compound; theory; remark; decadic logarithm of the maximum rate coefficient in s⁻¹ at 300 °C in 100 Pa of N₂
the gas-phase reaction Rh2Cl2(CO)4 → Rh2Cl2(CO)3 + CO; a collision-limit estimate on PBE0-D3(BJ) with Lindemann falloff; not checked against measurements; -2.0
gas-phase reaction NbCp(CO)4 → Nb(CO)4 + Cp; a collision-limit estimate on r2SCAN-D4//PBE0-D3(BJ) with Lindemann falloff; not checked against measurements; -19.0